Computed values

Task: estimate the r2SCAN meta-GGA result for ordered GaSb0.5P0.5 in I-42d, tetragonal (remark: signs depend on the cell's orientation).
Answer: electrons' part of the Pockels coefficient (r41) 2.82 pm/V and electrons' part of the Pockels coefficient (r63) 2.81 pm/V